{"formula": "trigonal Sc₂InN₃", "sg": "P3̄m1", "case": "(101̄0) slab, 8.4 Å film", "xc": "DFT-PBEsol", "ionization energy [eV]": 3.7}
{"formula": "tetragonal BaPbSr₂Hf₄O₁₂", "sg": "P4/mmm", "xc": "DFT-PBEsol", "remark": "doubtful: it includes the strain energy of another functional's geometry", "energy of mixing from BaSrHf2O6 and PbSrHf2O6 in the P4/mmm structure [meV/atom]": -0.351}
{"formula": "tetragonal ordered Hf₀.₂Zr₀.₈N", "sg": "I4/m", "case": "C substitutional on N (next to 2 Hf and 4 Zr), 1 in 20", "xc": "DFT-PBE", "substitution energy [eV]": 1.3}
{"formula": "rhombohedral BiSbSTe₂", "sg": "R3m", "xc": "r2SCAN+D3(BJ)", "electron effective mass [electron masses]": 0.38}
{"formula": "hexagonal LiMg₇", "sg": "P6̄m2", "case": "neutral Mg-on-Li antisite, under +0.5% of biaxial strain in the (0001) plane, 48-atom cell", "xc": "DFT (LDA)", "density of states within about 0.4 eV of the Fermi level [states/eV per atom]": 0.388}
{"formula": "cubic Tl₃VSe₄", "sg": "I4̄3m", "case": "P substitutional on Se, 12.5% P", "xc": "PBE0", "remark": "doubtful: the k-mesh, or the interpolation on it, may be too coarse", "calculated widest gap near the Fermi level [eV]": 1.571, "net spin moment of the cell [μB]": 0.250, "largest spin moment on one atom [μB]": 0.125}
{"formula": "trigonal PdTeSe", "sg": "P3m1", "case": "(112̄0) slab, 3.9 Å film", "xc": "DFT-r2SCAN", "surface energy [J/m²]": 0.4}
{"formula": "orthorhombic Ni₂PtPd₃Si₃", "sg": "Amm2", "xc": "PET-OMat-S (machine-learned potential)", "volume [Å³ per atom]": 14}
{"formula": "KMgAs", "sg": "P63mc", "case": "(11-20) surface, 8.9 Å film", "xc": "revPBE+D3", "calculated smallest direct gap [eV]": 0.889}
{"formula": "rhombohedral ordered Hf₀.₅Ti₀.₅C", "sg": "R3̄m", "case": "(101̄0) slab, 3.6 Å film", "xc": "DFT (LDA)", "ionization energy [eV]": 3.9}
{"formula": "ordered Sn₀.₂₅Ge₀.₇₅Se", "case": "two-dimensional (2D) nanosheet", "xc": "revTPSS", "remark": "doubtful", "electron affinity [eV]": 3.4}
{"formula": "trigonal SiC", "sg": "P3m1", "case": "P substitutional on Si (site 4 of 5), 5% P", "xc": "DFT-HSE06", "remark": "doubtful", "net spin moment of the cell [μB]": 0.500, "largest spin moment on one atom [μB]": 0.009}
{"formula": "tetragonal TiPtGe", "sg": "I4̄m2", "case": "neutral interstitial Ge, under +0.8% of biaxial strain in the (001) plane (on the ordered crystal's own axes), 24-atom cell, from the pure elements", "xc": "DFT (LDA)", "remark": "doubtful: it includes the strain energy of another functional's geometry", "formation energy [eV]": 1.8}
{"formula": "K2MoCl6", "sg": "Fm-3m", "case": "(111) surface, 5.6 Å film", "xc": "DFT-PBEsol", "magnetic moment [μB per atom]": 0.2}
{"formula": "hexagonal LuAl₃", "sg": "P6₃/mmc", "case": "Cd substitutional on Al, 1 in 18", "xc": "DFT-r2SCAN", "substitution energy [eV]": 0.5}
{"formula": "trigonal ZrTiTaN₃", "sg": "P3m1", "xc": "vdW-DF-C09", "density of states within about 0.4 eV of the Fermi level [states/eV per atom]": 0.376}
{"formula": "A15 Nb₃Sn", "xc": "DFT-r2SCAN", "density of states within about 0.4 eV of the Fermi level [states/eV per atom]": 1.095}
{"formula": "monoclinic HfZr₂Ti₂N₅", "sg": "C2/m", "case": "neutral Hf-on-Zr antisite, 30-atom cell, from the pure elements", "xc": "DFT-r2SCAN", "formation energy [eV]": 0.0}
{"formula": "monoclinic In₃GaP₃As", "sg": "Cm", "xc": "DFT-r2SCAN", "lattice constant a [Å]": 15.29, "lattice constant b [Å]": 4.126, "lattice constant c [Å]": 7.148}
{"formula": "TaNbCN", "sg": "Pmm2", "case": "O substituting for N, 25% O", "xc": "DFT-r2SCAN", "density of states within about 0.4 eV of the Fermi level [states/eV per atom]": 0.431}
{"formula": "Cu2InAlO4", "sg": "P-3m1", "case": "(11-20) surface, 4.6 Å film", "xc": "PBEsol+U", "calculated smallest direct gap [eV]": 0.631}
{"formula": "trigonal ordered Ga₀.₅Al₀.₅N", "sg": "P3m1", "case": "neutral Ga-site vacancy, 36-atom cell, from the pure elements", "xc": "DFT-PBEsol", "formation energy [eV]": 7.7}
{"formula": "trigonal AlBN₂", "sg": "P3m1", "case": "(112̄0) slab, 8.6 Å film", "xc": "PW91", "calculated band gap [eV]": 2.7}
{"formula": "tetragonal Pd₂CoCuIn₈", "sg": "P422", "xc": "revPBE", "volume [Å³ per atom]": 21}
{"formula": "monoclinic ordered Ta₀.₅Nb₀.₅Ru₃", "sg": "C2/m", "case": "neutral Ru-site vacancy (next to 1 Nb, 8 Ru and 3 Ta), 32-atom cell", "xc": "r2SCAN+SOC", "density of states within about 0.4 eV of the Fermi level [states/eV per atom]": 1.009}
{"formula": "Na3HF2", "sg": "C2/m", "case": "(001) surface, 19.0 Å film", "xc": "HSE06@PBE", "electron affinity [eV]": 0.7}
{"formula": "orthorhombic ordered W₀.₅Mo₀.₅", "sg": "Imma", "case": "(001) slab, 17.8 Å film", "xc": "MACE-MPA-0 (machine-learned potential)", "surface energy [J/m²]": 3.1}
{"formula": "Sn₃S₄Se₂", "case": "neutral Se-on-S antisite (site 3 of 4) in a sheet, 27-atom cell", "xc": "HSE06@PBE", "remark": "doubtful", "ionization energy [eV]": 6.5}
{"formula": "monoclinic Ir₂B₃", "sg": "C2/m", "case": "(100) slab, 15.7 Å film", "xc": "DFT-r2SCAN", "remark": "doubtful: it includes the strain energy of another functional's geometry", "surface energy [J/m²]": 1.3}
{"formula": "monoclinic Ga₃AlN₂P₂", "sg": "Cm", "case": "C substitutional on N (next to 4 Ga), 1 in 8", "xc": "DFT-r2SCAN", "lattice constant a [Å]": 11.63, "lattice constant b [Å]": 3.452, "lattice constant c [Å]": 6.194, "mean distance from the doped site to its 4 nearest neighbours [Å]": 1.989, "change in volume per atom [%]": 0.171}
{"formula": "α-PbO2-type SnO2", "sg": "Pbcn", "case": "(100) surface, 7.1 Å film", "xc": "DFT-r2SCAN", "mean distance to the nearest neighbour [Å]": 2.006, "distance between the film's outermost nuclei [Å]": 6.871, "shortest distance between two atoms [Å]": 1.961}
{"formula": "rock-salt LiI", "case": "(110) slab, 4.2 Å film", "xc": "HSE06@PBE", "ionization energy [eV]": 6.6, "experiment": "LiI (Fm-3m): ionisation energy 7.3 eV (photoemission threshold)"}